First-principles data

At the DFT (PBEsol) level, CdIrF6 (R-3) (on the lattice of HgIrF6) shows a K_0 of 22 GPa. According to DFT (PBEsol), Bi2FeBa7O2 (I4/mmm, tetragonal) has a mean atomic volume of 33.2 Å3/atom. At the MS-PBEl level, Ge5SiC4 (R3m) (remark: doubtful: it includes the strain energy of another functional's geometry) shows a formation energy per atom of 0.55 eV atom⁻¹. According to LAK, Al4In2P3Sb3 (P-4m2, tetragonal) (remark: doubtful: it includes the strain energy of another functional's geometry) has a formation energy per atom of -0.36 eV atom⁻¹. At the DFT (PBEsol) level, Ga2Al3N5 (I-4m2, tetragonal) shows a Debye temperature from elastic wave velocities of 755.0 K and a hole eff. mass (directional harmonic avg.) of 0.622 m_0. At the r2SCAN+D3(BJ) level, C6H6B2F2O4 (P-1, triclinic) shows a CBM effective mass of 1.17 m_0. According to DFT (PBEsol), PdNi3PtLa (Imma, orthorhombic) has a mean density of states in a window of roughly ±0.4 eV centred on E_F of 1.041 states/eV per atom. According to HSE06+D3(BJ), VS2H (R3m, rhombohedral) has a mean atomic volume of 12.1 Å3/atom. According to DFT-LDA, Co2NpGe2 (I4/mmm, tetragonal) has a mean atomic volume of 14.8 Å3/atom. At the r2SCAN meta-GGA level, Ir4RuRe (P2/m, monoclinic) shows a calculated E_g of 0.00 eV. At the r2SCAN meta-GGA level, Rb2AgRuF6 (Fm-3m) (on the lattice of Rb2KRuF6) shows a spin polarization P close to the Fermi level of -100 % and a largest on-site spin moment of 0.836 μB. At the DFT (PBEsol) level, HgCd3Se4 (R3m, rhombohedral) shows a mean atomic volume of 28.3 Å3/atom. According to HSE06 hybrid DFT, wurtzite InSb (remark: doubtful: the gap is so narrow that the bands may be crossed or inverted) has a calculated E_g of 0.11 eV. In experiments on InSb (ZnS type, F-43m), the band gap is 0.17 eV (298 K). According to r2SCAN meta-GGA, MgMnNb6 (Pm-3, cubic) has a mean atomic volume of 17.2 Å3/atom. According to DFT (PBEsol), beta-MoB (remark: doubtful: the k-mesh, or the interpolation on it, may be too coarse) has a mean density of states in a window of roughly ±0.2 eV centred on E_F of 0.456 states/eV per atom and a ⟨v_F⟩ of 5.698 10⁵ m/s. According to DFT-LDA, MoTi2C2 (P-6m2, hexagonal) has a calculated E_g of 0.00 eV.